formula; symmetry; system; functional; remark; energy of formation [eV]
Zr2VTe6; -; Va_Te^{0} (next to 2 V and 1 Zr) in a sheet, 27-atom cell, μi = μi(pure element); MACE-MPA-0 (machine-learned potential); -; 1.22
Ti4RhBi2; C2/c, monoclinic; Bi_Rh^{0}, 28-atom cell, μi = μi(pure element); r²SCAN+SOC; doubtful: it includes the strain energy of another functional's geometry; 2.94
SrIrIn6; Pmma, orthorhombic; Sr_In^{0} (site 1 of 5), 32-atom cell, μi = μi(pure element); DFT-HSE06; doubtful: it includes the strain energy of another functional's geometry; 0.98
MgLaSn; P4/nmm, tetragonal; V_La^{0}, 24-atom cell, μi = μi(pure element); DFT-r2SCAN; -; 2.18
ZrTiTa2Si8; Amm2; neutral Si vacancy (next to 4 Si, 2 Ta and 2 Ti), 36-atom cell, from the pure elements; r²SCAN+SOC; doubtful: it includes the strain energy of another functional's geometry; 0.38
Mg2RhAu; Fm-3m, cubic; Rh_Au^{0}, 32-atom cell, μi = μi(pure element); DFT-r2SCAN; -; -0.18
SrAg5Se4; Immm, orthorhombic; V_Se^{0} (6-fold site), 30-atom cell, μi = μi(pure element); DFT (LDA); doubtful: it includes the strain energy of another functional's geometry; 2.19
Ga5Al2P4Sb3; Cm, monoclinic; Ga_P^{0} (site 1 of 4), 42-atom cell, μi = μi(pure element); PET-OMat-S (machine-learned potential); -; 1.89
Sr6IrRh; Amm2, orthorhombic; V_Sr^{0} (site 4 of 4), 24-atom cell, μi = μi(pure element); r²SCAN+D3(BJ); -; 1.43
Ca3LaNi8; R3m; neutral Ni vacancy (site 1 of 4), 36-atom cell, from the pure elements; SevenNet-0 (machine-learned potential); -; 1.37
AuInSn; Cm, monoclinic; Sn_i^{0}, 36-atom cell, μi = μi(pure element); PET-OMAD-S (machine-learned potential); -; 1.41
Cu5Sn; F-43m, cubic; V_Cu^{0} (16-fold site), 24-site supercell, μ_Cu at the Cu-rich limit; DFT-HSE06; doubtful: it includes the strain energy of another functional's geometry; 0.64
Co3Si; Fm-3m; neutral Si-on-Co antisite (next to 8 Co), 32-atom cell, Co-rich; DFT-PBEsol; -; -0.05
MgZrPdCu; F-43m, cubic; Pd_Mg^{0}, 32-atom cell, μi = μi(pure element); DFT-PBEsol; -; 0.04
HfIr4Al3; P4/mmm; neutral Ir vacancy, 32-atom cell, from the pure elements; SevenNet-0 (machine-learned potential); -; 1.34
CaRh2Ge2; P4/nmm, tetragonal; V_Rh^{0} (5-fold site), 30-atom cell, μi = μi(pure element); DFT-PBEsol; -; 1.29